Calculated properties

Ge₁₀Te₉₀ glass by r2SCAN+rVV10 (remark: a learned potential made the glass; this method failed its lab check; its conductivities tend to be low) => Allen-Feldman thermal conductivity at 100 K 0.125 W/mK, Allen-Feldman thermal conductivity at 150 K 0.129 W/mK, Allen-Feldman thermal conductivity at 200 K 0.130 W/mK, Allen-Feldman thermal conductivity at 250 K 0.131 W/mK, Allen-Feldman thermal conductivity at 400 K 0.132 W/mK, Allen-Feldman thermal conductivity at 500 K 0.132 W/mK
(Na₂O)₀.₀₉₂(K₂O)₀.₁₀₉(BaO)₀.₁₂₃(Al₂O₃)₀.₀₈₁(SiO₂)₀.₀₂₄(P₂O₅)₀.₅₇₂ glass by r2SCAN+rVV10 (remark: a learned potential made the glass; this method failed its lab check; its conductivities tend to be low) => Allen-Feldman thermal conductivity at 600 K 0.541 W/mK
ZnO-SiO₂-WO₃ glass (molar ratio 66:26:8) by r2SCAN+rVV10 (remark: a learned potential made the glass; this method failed its lab check; its conductivities tend to be low) => Allen-Feldman thermal conductivity at 600 K 0.683 W/mK
amorphous Ge28As10Si10Se52 by r2SCAN+rVV10 (remark: a learned potential made the glass; this method failed its lab check; its conductivities tend to be low) => Allen-Feldman thermal conductivity at 100 K 0.142 W/mK, Allen-Feldman thermal conductivity at 150 K 0.152 W/mK, Allen-Feldman thermal conductivity at 200 K 0.156 W/mK, Allen-Feldman thermal conductivity at 250 K 0.158 W/mK, Allen-Feldman thermal conductivity at 400 K 0.161 W/mK, Allen-Feldman thermal conductivity at 500 K 0.162 W/mK
amorphous Ge24As12Te64 by r2SCAN+rVV10 (remark: a learned potential made the glass; this method failed its lab check; its conductivities tend to be low) => Allen-Feldman thermal conductivity at 600 K 0.135 W/mK
Al₂O₃-SiO₂-CaO glass (molar ratio 34.2:38.9:26.8) by r2SCAN+rVV10 (remark: a learned potential made the glass; this method failed its lab check; its conductivities tend to be low) => Allen-Feldman thermal conductivity at 600 K 1.20 W/mK
HfO₂-Al₂O₃-Ta₂O₅ glass (molar ratio 67.5:19.2:13.2) by r2SCAN+rVV10 (remark: a learned potential made the glass; this method failed its lab check; its conductivities tend to be low) => Allen-Feldman thermal conductivity at 600 K 0.929 W/mK